Simulation summary

| Formula | Symmetry | Case | Functional | Remark | Result |
|---|---|---|---|---|---|
| InGaSeTe | R3m | - | PBE+D3 | - | lowest optical phonon frequency at Γ (imaginary shown as negative) 55.15 cm^-1 |
| trigonal Zn5MgO6 | P31m | - | rigid-ion Morse (force field) | - | polycrystalline shear wave velocity 2.664 km s⁻¹; θ_D from elastic constants 394.4 K |
| GaAlN2 | P3m1 | neutral Cu interstitial, under +2% of biaxial strain in the (0001) plane, 32-atom cell, from the pure elements | GGA-PBE | - | formation energy 5.71 eV |
| Ge2Sb4SeSTe6 | - | 2D sheet | GGA-PBEsol | - | mean distance to the closest neighbouring atom 2.865 Å; thickness between the outermost atoms 10.56 Å; a-axis length 4.129 Å; length of lattice vector b 7.144 Å; average distance from Se to its 6 nearest neighbors 2.919 Å; average distance from S to its 6 nearest neighbors 2.887 Å |
| YNbO4 | P21 | neutral Nb vacancy, 24-atom cell, from the pure elements | revPBE | - | formation energy 13.70 eV |
| rhombohedral PtZnF6 | R-3 | substitutional Sb impurity at the Zn site (Sb_Zn), 1 in 4 | GGA-PBEsol | doubtful | total magnetization of the cell 1 Bohr magnetons; maximum spin magnetic moment on a single atom 0.170 Bohr magnetons |
| trigonal Mg2Cd4S3Se3 | P-3m1 | substitutional As impurity at the S site (As_S) (next to 6 Mg), 1 in 9 | GGA-PBE | - | a-axis length 3.938 Å; unit-cell edge length c 19.16 Å; doped-site bond distance d_avg, averaged over the 6 nearest neighbours 2.753 Å; relative change in mean atomic volume 0.957 % |
| orthorhombic In2PBr(100) surface | Pmn21 | 4.1 Å film | HSE06@PBE | - | computed electronic band gap 1.37 eV |